Computed values

AlNbN2 (R-3m), (11-20) surface, 4.3 Å film by DFT (PBE) => density of states within about 0.2 eV of the Fermi level 0.322 states/eV per atom
CaSi2, film with its surfaces parallel to the (11-20) planes, around 8 angstroms thick, outermost calcium swapped out for strontium by r2SCAN meta-GGA => density of states within about 0.2 eV of the Fermi level 0.322 states/eV per atom
WMo2Si6, (001) film, about 10 Å thick ({100} on the underlying tetragonal axes) by DFT (PBEsol) => density of states within about 0.2 eV of the Fermi level 0.493 states/eV per atom
AlMo2Li3O6 (C2/m, No. 12), (100) facet, film 13.5 angstroms in thickness by DFT-LDA => density of states within about 0.2 eV of the Fermi level 0.248 states/eV per atom
NbSbF (R3m, No. 160) by DFT (PBE) => density of states within about 0.2 eV of the Fermi level 0.435 states/eV per atom, mean Fermi velocity 4.939 10⁵ m/s
B20 NiSi (P213) by r2SCAN meta-GGA => density of states within about 0.2 eV of the Fermi level 0.312 states/eV per atom
HfTiN2 (Pmmn), (001) surface, 12.5 Å film by DFT (PBE) => density of states within about 0.2 eV of the Fermi level 0.525 states/eV per atom
RuTa (R-3m, No. 166), (11-20) facet, film 8.7 angstroms in thickness by DFT-LDA => density of states within about 0.2 eV of the Fermi level 1.080 states/eV per atom
ZnLi, film with its surfaces parallel to the (111) planes, around 14 angstroms thick, outermost zinc swapped out for cadmium by LDA (VWN) => density of states within about 0.2 eV of the Fermi level 0.429 states/eV per atom
TiVSi4 (F222), (110) surface, 4.1 Å film by DFT (PBE) => density of states within about 0.2 eV of the Fermi level 0.695 states/eV per atom
ordered W0.5Mo0.5Si2, film with its surfaces parallel to the (010) planes, approximately 8 Å in thickness, {001}-oriented in the parent tetragonal frame, arsenic in place of the outermost silicon by PW91 (remark: doubtful) => density of states within about 0.2 eV of the Fermi level 0.760 states/eV per atom
HfVTe4 (P2/m) by PBE+D3(BJ) => density of states within about 0.2 eV of the Fermi level 0.490 states/eV per atom, spin polarisation near the Fermi level 56.31 %, largest spin moment on one atom 1.436 μB
FeNi (R-3m, No. 166), (11-20) facet, film 7.6 angstroms in thickness by DFT (PBE) => density of states within about 0.2 eV of the Fermi level 1.108 states/eV per atom, spin polarisation near the Fermi level -63.26 %, largest spin moment on one atom 2.937 μB
Al4TaTi (Amm2, No. 38), (010) facet, film 5.9 angstroms in thickness by DFT (PBE) => density of states within about 0.2 eV of the Fermi level 0.637 states/eV per atom
LaLu, film with its surfaces parallel to the (11-20) planes, ~11 Å thick by r2SCAN meta-GGA => density of states within about 0.2 eV of the Fermi level 1.667 states/eV per atom
Td-WTe2, isolated sheet, number of layers: 3 by r2SCAN+rVV10 => density of states within about 0.2 eV of the Fermi level 0.145 states/eV per atom
delafossite CoPtO2, (11-20) facet, film 5.7 angstroms in thickness by DFT (PBE) => density of states within about 0.2 eV of the Fermi level 0.639 states/eV per atom
Pd, (110) facet, film 6.9 angstroms in thickness by LDA (VWN) (remark: doubtful: the average over energy may be far from the value at the Fermi level itself, and can even change the other way) => density of states within about 0.2 eV of the Fermi level 2.247 states/eV per atom
Ni2GeSi (Pmn21), (100) surface, 10.2 Å film by DFT (PBEsol) => density of states within about 0.2 eV of the Fermi level 0.397 states/eV per atom
MgLi4 (C2/m, No. 12), (100) facet, film 20.5 angstroms in thickness by WC => density of states within about 0.2 eV of the Fermi level 0.536 states/eV per atom
Li2AgPb (F-43m) by DFT-LDA => density of states within about 0.2 eV of the Fermi level 0.266 states/eV per atom, mean Fermi velocity 10.12 10⁵ m/s
W, (110) facet, film 11.2 angstroms in thickness by SCAN => density of states within about 0.2 eV of the Fermi level 0.635 states/eV per atom
HfSi, film with its surfaces parallel to the (100) planes, around 14 angstroms thick, outermost hafnium swapped out for zirconium by DFT (PBE) => density of states within about 0.2 eV of the Fermi level 0.526 states/eV per atom
TiSi2, film with its surfaces parallel to the (001) planes, ~11 Å thick by RPBE => density of states within about 0.2 eV of the Fermi level 0.583 states/eV per atom
delta1-MoN, (11-20) facet, film 10.1 angstroms in thickness by PBE+rVV10L => density of states within about 0.2 eV of the Fermi level 0.551 states/eV per atom
NiTiSi2 (Pmn2_1, No. 31), (100) facet, film 9.5 angstroms in thickness by DFT (PBEsol) => density of states within about 0.2 eV of the Fermi level 0.487 states/eV per atom
PtAsBr (P3m1, No. 156) by optB88-vdW (remark: doubtful) => density of states within about 0.2 eV of the Fermi level 0.107 states/eV per atom
AgLi (P6_3/mmc, No. 194), (10-10) facet, film 5.1 angstroms in thickness by PW91 => density of states within about 0.2 eV of the Fermi level 0.329 states/eV per atom
TiSi, film with its surfaces parallel to the (100) planes, ~13 Å thick by DFT (PBE) => density of states within about 0.2 eV of the Fermi level 0.528 states/eV per atom
MoWGeSi3 (Amm2, No. 38), (010) facet, film 4.6 angstroms in thickness by DFT (PBEsol) => density of states within about 0.2 eV of the Fermi level 0.690 states/eV per atom
Nb2N3 (P-3m1, No. 164), (10-10) facet, film 10.4 angstroms in thickness by rev-vdW-DF2 => density of states within about 0.2 eV of the Fermi level 0.313 states/eV per atom
ordered Ta0.5Nb0.5Tc (Fm-3m, No. 225), (110) facet, film 9.0 angstroms in thickness by r2SCAN meta-GGA => density of states within about 0.2 eV of the Fermi level 0.716 states/eV per atom